- Ni$_{7}$PtGe$_{8}$ (Cm), Ag substitutional on Ni (site 4 of 5), 1 out of 14: HISS density of states within about 0.4 eV of the Fermi level 0.219 states/eV per atom
- In$_{3}$RhCa$_{2}$ (R$\bar{3}$m): r2SCAN+SOC density of states within about 0.4 eV of the Fermi level 0.488 states/eV per atom
- PbSn$_{2}$InCo$_{2}$ (Cmmm): r2SCAN density of states within about 0.4 eV of the Fermi level 0.676 states/eV per atom, energy of mixing from CoInSn and CoSnPb in the P4/mbm structure 9.276 meV/atom
- Ga$_{2}$Fe$_{7}$Sc$_{3}$ (C2/m), neutral Sc vacancy (20-fold site), 36 atoms per supercell: r2SCAN+rVV10 density of states within about 0.4 eV of the Fermi level 0.697 states/eV per atom, spin polarisation near the Fermi level -40.15 %, net spin moment of the cell 40.77 μB, largest spin moment on one atom 2.551 μB
- Ni$_{4}$CaGe$_{6}$ (I$\bar{4}$2m): TM density of states within about 0.4 eV of the Fermi level 0.440 states/eV per atom
- Sn$_{3}$Y$_{4}$La$_{2}$O$_{2}$ (I4/mmm), neutral Y-on-Sn antisite (9-fold site), 33 atoms per supercell: SCAN+rVV10 density of states within about 0.4 eV of the Fermi level 0.529 states/eV per atom
- WMo2SnS8 (P3m1), neutral O interstitial, 36-atom cell: HSE06 density of states within about 0.4 eV of the Fermi level 0.039 states/eV per atom
- Sc$_{3}$Ba$_{4}$O$_{10}$ (I4/mmm), neutral Sc vacancy (site 2 of 2), 34 atoms per supercell: HSE06 density of states within about 0.4 eV of the Fermi level 0.745 states/eV per atom
- NiPd$_{2}$Sc$_{3}$ (P4/mmm), neutral Ni vacancy, 24 atoms per supercell: HSE06 density of states within about 0.4 eV of the Fermi level 0.536 states/eV per atom
- Cu$_{4}$ScP$_{2}$ (P4$_{2}$/mnm), neutral P-on-Cu antisite, 28 atoms per supercell: PBEsol density of states within about 0.4 eV of the Fermi level 0.257 states/eV per atom
- AuYSi (P6$_{3}$/mmc), neutral Y vacancy, 24 atoms per supercell: OFR2 density of states within about 0.4 eV of the Fermi level 0.498 states/eV per atom
- Ag2GaGeTe4 (I-4), Al substituting for Ga, 1 in 4: PBEsol density of states within about 0.4 eV of the Fermi level 0.313 states/eV per atom